- In₂SbBi (#99), two-dimensional crystal, 1L nanosheet: PBE+D3(BJ) (remark: doubtful) density of states within about 0.2 eV of the Fermi energy 0.348 states/eV per atom
- FeCo₂ (#164), (0001) face, slab thickness = 6.2 Å: DFT (LDA) density of states within about 0.2 eV of the Fermi energy 1.182 states/eV per atom, DOS spin polarization near EF -70.51 %, maximum local spin moment 2.496 μ_B
- MoSeTe (#62), two-dimensional crystal, 3-layer-thick film: r²SCAN+rVV10 (remark: doubtful) density of states within about 0.2 eV of the Fermi energy 0.191 states/eV per atom
- ZrNi₄As₂ (#136), (001) face, slab thickness = 9.3 Å: DFT (LDA) density of states within about 0.2 eV of the Fermi energy 0.829 states/eV per atom
- WC-type MoN, (11-20) face, slab thickness = 7.1 Å: DFT-r2SCAN density of states within about 0.2 eV of the Fermi energy 0.601 states/eV per atom
- fluorite-type CoSi2 (Fm-3m), (111) surface, 15.5 Å film: DFT (LDA) density of states within about 0.2 eV of the Fermi energy 0.483 states/eV per atom
- ordered Ta₀.₅Nb₀.₅C (#123), (110) face, slab thickness = 4.4 Å: WC density of states within about 0.2 eV of the Fermi energy 0.390 states/eV per atom
- VPt3 (Pm-3m): DFT-r2SCAN density of states within about 0.2 eV of the Fermi energy 0.917 states/eV per atom, mean carrier speed at the Fermi energy 3.117 10⁵ m/s, DOS spin polarization near EF 58.83 %, maximum local spin moment 1.720 μ_B; vs measured: VPt3 (phase not stated): ordered moment 1 μB (for V, 1.7 K, atomically ordered)
- Pd₂Pt₄Ge₃ (#38), (010) face, slab thickness = 17.4 Å: AM05 density of states within about 0.2 eV of the Fermi energy 0.262 states/eV per atom
- L11 PtCu, (11-20) face, slab thickness = 9.6 Å: DFT (LDA) (remark: doubtful: the k-mesh, or the interpolation on it, may be too coarse) density of states within about 0.2 eV of the Fermi energy 0.564 states/eV per atom
- Ti₃NbAl₂C₂ (#156): DFT-PBE density of states within about 0.2 eV of the Fermi energy 0.361 states/eV per atom
- ordered W₀.₅Mo₀.₅ (#65), (010) face, slab thickness = 9.0 Å: DFT-PBE (remark: doubtful) density of states within about 0.2 eV of the Fermi energy 0.884 states/eV per atom
- MnP-type PtGe (#62): DFT (LDA) density of states within about 0.2 eV of the Fermi energy 0.243 states/eV per atom
- YTlGe (#63), (010) face, slab thickness = 5.2 Å: DFT-PBE (remark: doubtful) density of states within about 0.2 eV of the Fermi energy 0.616 states/eV per atom
- Hf₂NbN₃ (#71), (001) face, slab thickness = 9.5 Å: DFT-PBEsol density of states within about 0.2 eV of the Fermi energy 0.514 states/eV per atom
- mackinawite (FeS): r²SCAN+rVV10 density of states within about 0.2 eV of the Fermi energy 0.480 states/eV per atom, mean carrier speed at the Fermi energy 3.401 10⁵ m/s
- TiTaRu2 (P4/mmm): DFT-PBEsol density of states within about 0.2 eV of the Fermi energy 0.773 states/eV per atom, mean carrier speed at the Fermi energy 3.463 10⁵ m/s, Voigt–Reuss–Hill shear modulus 86.51 GPa, E_Hill 233.0 GPa, elastic tensor component C11 380.5 GPa, elastic tensor component C12 155.5 GPa
- CoCuSi₂ (#26), (010) face, slab thickness = 11.5 Å: DFT (LDA) density of states within about 0.2 eV of the Fermi energy 0.502 states/eV per atom
- CoNi₂Si₆ (#71), (001) face, slab thickness = 22.6 Å: DFT-PBEsol density of states within about 0.2 eV of the Fermi energy 0.160 states/eV per atom
- In, (10-11)-cut slab, slab thickness of about 12 Å: PBE+rVV10L (remark: doubtful: the k-mesh, or the interpolation on it, may be too coarse) density of states within about 0.2 eV of the Fermi energy 0.500 states/eV per atom
- LaScGe (#139), (100) face, slab thickness = 4.3 Å: DFT-r2SCAN density of states within about 0.2 eV of the Fermi energy 1.033 states/eV per atom
- InSbTe3 (R3m), sheet, 3 layers: PBE+D3(BJ) (remark: doubtful) density of states within about 0.2 eV of the Fermi energy 0.157 states/eV per atom
- Fe₂PtNi (#47): DFT-PBEsol density of states within about 0.2 eV of the Fermi energy 0.625 states/eV per atom, mean carrier speed at the Fermi energy 4.103 10⁵ m/s, DOS spin polarization near EF -44.98 %, maximum local spin moment 2.732 μ_B
- TiMoC (#156), (11-20) face, slab thickness = 6.0 Å: DFT-PBEsol density of states within about 0.2 eV of the Fermi energy 0.877 states/eV per atom
- ZrCuSi₂ (#129), (100) face, slab thickness = 3.7 Å: DFT-PBEsol (remark: doubtful) density of states within about 0.2 eV of the Fermi energy 0.663 states/eV per atom
- AlCu, (001)-cut slab, thickness: approx. 13 Å, indexing: ordered cell: DFT-r2SCAN density of states within about 0.2 eV of the Fermi energy 0.227 states/eV per atom
- RuAl, (110)-cut slab, t ≈ 8 Å, outermost Al atoms replaced with Si: DFT-PBE density of states within about 0.2 eV of the Fermi energy 0.657 states/eV per atom
- Ti₅C₂N₃ (#12), (100) face, slab thickness = 4.4 Å: DFT-PBEsol density of states within about 0.2 eV of the Fermi energy 0.754 states/eV per atom
- alpha-MoSi₂ (#139), (110) face, slab thickness = 11.4 Å: DFT (LDA) density of states within about 0.2 eV of the Fermi energy 0.396 states/eV per atom
- α-Sr2VO4 (I4/mmm), (001) surface, 12.6 Å film: DFT-r2SCAN density of states within about 0.2 eV of the Fermi energy 0.334 states/eV per atom, DOS spin polarization near EF 97.97 %, maximum local spin moment 0.985 μ_B
- fluorite-type LuH₂: PBE+D3 density of states within about 0.2 eV of the Fermi energy 0.194 states/eV per atom, mean carrier speed at the Fermi energy 7.208 10⁵ m/s
- OsPtO₄ (#65): RPBE density of states within about 0.2 eV of the Fermi energy 0.494 states/eV per atom